DFT results

ωB97M-V/C-PCM//B3LYP-D4 predicts that the aqueous reaction H3PO4 + Zn(OH)(SH)(H2O)2 → Zn(OH)(OP(O)(OH)2)(H2O)2 + H2S (undissociated molecules at 1 mol/L in pure water, no explicit solvent) (remark: checked against only a few measurements) has a free-energy change ΔG from reactants to products at 25 °C of -4.9 kJ mol⁻¹. RPBE at r2SCAN's lattice gives the (Li_Mg + H_i) complex in MgO in Fm-3m, #225 (charge 0, Cs symmetry, local vibrational mode: the highest of 2, mainly a stretch of O-H) (remark: rough, as the stretch pulls hard on its neighbours) a wave number within the harmonic approximation of 3360 1/cm. r2SCAN ΔSCF on r2SCAN+rVV10 geometries predicts that a C atom (bonded to 3 H and N; C-N 1.49 Å) of intact adsorbed Ta(NMe2)5 on fluorinated monoclinic HfO2(-111), with 18.3 F per nm² (coverage 0.76 per nm²) (remark: its lab check passed, but had no case like this; the surface is metastable, as it has a lower form; a bond of the surface opens) has a C 1s core-level binding energy (CLBE, from the surface's pre-adsorption vacuum level, aligned to one measured peak) of 292.10 eV. r²SCAN predicts that the (Hf_In + N_O) complex in c-In2O3 (charge 0, C1 symmetry, atom: the defect's N, with 1 Hf and 3 In as neighbours) has an Einstein frequency along the stiffest axis (all other atoms fixed) of 668 1/cm, a single-atom vibrational frequency along the axis of intermediate stiffness with all other atoms frozen of 525 1/cm and an Einstein-oscillator wavenumber ν̃_E for one atom vibrating along its axis of smallest force constant in an otherwise rigid lattice of 473 1/cm. r²SCAN gives an ordered alloy with C on 1 of 8 P sites in InP in F-43m (neutral In8P7C cell of symmetry F-43m, in shear on (111) along [11-2], other stresses relaxed) a normal strain εn across the shear plane at γ = 21% of -0.7 %, a normal strain εn across the shear plane at γ = 24.5% of -0.9 %, a normal strain εn across the shear plane at γ = 28% of -1.2 %, a normal strain εn across the shear plane at γ = 31.5% of -1.5 %, a normal strain εn across the shear plane at γ = 35% of -1.9 % and a normal strain εn across the shear plane at γ = 36.8% of -2.0 %. r2SCAN on r2SCAN+rVV10 geometries predicts that the reaction Si-H + NH3 → Si-NH2 + H2 of one molecule with one Si-H bond in a-Si:H (10% H, H12Si108 cell) (at one 1.5 Å bond picked as typical, with the attacked Si bonded to H at 1.50, Si at 2.30, Si at 2.32 and Si at 2.32 Å, and the leaving H to 1 Si) (remark: barely checked against measurements; a learned potential made the glass; some cells of the glass have a lower form; probably about 0.2 eV too low, to judge by coupled cluster on molecules; the highest of 2 saddles) has a ΔE‡ (relative to the separated gas molecule and glass) of 1.32 eV. RPBE on rescaled r2SCAN geometries predicts that Cl trapped at a vacancy of C in Mo2C in Pbcn (Cl next to 6 Mo, including the vacancy's formation, Cl taken from Cl2 gas, removed C referred to the pure element) (remark: not checked against measurements) has a heat of solution without zero-point correction of 4.81 eV and a dissolution energy with r2SCAN zero-point correction of 4.86 eV. r2SCAN on HSE06 geometries gives the (C_Ge + S_Ge) complex in Ge-I (at the measured lattice, charge +1, spin 1/2, about C3v symmetry, nucleus: Ge with 4 Ge at 2.45 Å, 7.49 Å from the atom with the most spin, mean of 3 alike) (remark: the isotropic part lacks core polarization) an isotropic ⁷³Ge hyperfine constant of -1.74 MHz and a b(⁷³Ge) (hyperfine tensor with A∥ = a + 2b) of -0.40 MHz. harmonic transition-state theory on rev-vdW-DF2 predicts that CH3CH2CH2* dissociation to CH3CHCH2* + H* at the (100) surface of rhodium (remark: this method missed its lab check on barriers) has a decadic logarithm of the forward rate coefficient in s⁻¹ at 200 °C of 10.6, a decadic logarithm of the forward rate coefficient in s⁻¹ at 300 °C of 11.0, a decadic logarithm of the forward rate coefficient in s⁻¹ at 400 °C of 11.3 and a log₁₀(k_−1/s⁻¹), reverse step, per site with θ = 1 for each reacting adsorbate, T = 300 °C of 5.9. r²SCAN gives the Al atom occupying an interfacial Si site in the NiSi2(111)/3C-SiC(111) coincidence structure (both slabs Si-terminated) (most stable site, one solute atom per 1.13 nm², matched at 9:13 surface cells, rotated by 13.9°, SiC strained by 2.9% and 2.9%) (remark: an idealized interface, with no sites tried inside the SiC) a shortest Al-Ni distance from the solute of 2.38 Å, a shortest Al-Si distance from the solute of 2.68 Å, a Bader charge of the Al solute of 2.17 e and a Voronoi volume of the Al solute of 14.3 Å³. PBEsol ΔSCF on HSE06 geometries gives an N atom (bonded to 2 H at 1.01 to 1.04 Å and 2 Si at 1.77 to 1.93 Å; 4.1 Å from the defect's centre; 1.4 Å into the amorphous Si3N4 from the interface at the N face (000-1) of Al0.25Ga0.75N) at an N vacancy (charge +3; 3.7 Å into the amorphous Si3N4 from the interface at the N face (000-1) of Al0.25Ga0.75N) in a stack of Si3N4 on the polar faces of Al0.25Ga0.75N (remark: atoms' shifts narrowly missed their lab check; one small model of the interface; includes a wider rearrangement of the stack; atoms move off their sites; a bond of the stack has broken) a XPS binding-energy shift of N 1s from the same atom's defect-free value of 2.71 eV, an initial-state contribution to the N 1s core-level shift relative to the same atom without the defect of 2.18 eV and a final-state term of ΔEB(N 1s) relative to the same atom in the defect-free model of 0.53 eV. optB88-vdW on rev-vdW-DF2 geometries predicts that an ordered monolayer of the carboxylic acid C9H18O2 (R-COOH → RCOO* + ½ H2, R = octyl) on bare Pt(111) (4.28 molecules per nm², 2 per cell) (remark: not checked against measurements) has an energy change per molecule on reaction of the gas with the uncoated surface (negative if energy is released) of -1.14 eV. HSE06 gives Zr_Y in bixbyite Y2O3 (charge 0, spin 1/2, on the Y site with 6 O at a mean 2.28 Å, about C3 symmetry, nucleus: O with 1 Zr at 2.25 Å and 3 Y at 2.29 to 2.33 Å, 2.25 Å from the atom with the most spin, mean of 3 alike) a ¹⁷O principal hyperfine coupling constant (smallest in magnitude) of -1.24 MHz, a ¹⁷O principal hyperfine coupling constant (middle by magnitude) of -1.54 MHz, a ¹⁷O A-tensor eigenvalue of largest magnitude of -5.69 MHz and a core contribution to the ¹⁷O Fermi contact term of 0.67 MHz. PBEsol ΔSCF on r2SCAN geometries predicts that the (B_C + S_C) complex in 4H-SiC in P63mc, #186 (4H polytype, charge +1, on the C site with 4 Si at 1.89 Å and the C site with 4 Si at 1.88 to 1.90 Å, atom: S with 4 Si at 2.17 to 2.20 Å, part of the defect) (remark: such values missed their lab check, which had only other elements) has a S 2p binding energy minus that of sulfur substituting for carbon in charge state +2 of -0.51 eV. rev-vdW-DF2 gives a single As-for-Ni substitution in the top atomic plane of a ferromagnetic Ni(100) slab a vertical offset of As above the highest atoms of the clean substrate of 0.15 Å, an As displacement from the ideal lattice site of 0.15 Å, a nearest-neighbor As–Ni distance of 2.47 Å, an atoms-in-molecules (AIM) charge of arsenic of -0.12 e, a ΔM_slab of -2.1 μB and a largest host-lattice atomic displacement u_max of 0.03 Å. HSE06 ΔSCF on r2SCAN+rVV10 geometries predicts that a Ni atom (in C5H5Ni; bonded to 2 C, and to 3 N of the surface) of the adsorbed product of the step N-H* + NiCp2 → N-Ni(C5H5)* + CpH on β-Si3N4(0001) surface with 6.0 NH2 and 6.0 NH groups per nm² (coverage 0.67 per nm²) (remark: its lab check passed, but had no case like this; its calibration, in a metal, may not carry over; the product may have lower forms; less sure, as electrons probably drifted into a level that the hole pulls down; functionals disagree widely; less sure for a transition metal in a compound) has a Ni 2p3/2 core-level binding energy (CLBE, from the surface's pre-adsorption vacuum level, aligned to one measured peak) of 858.11 eV.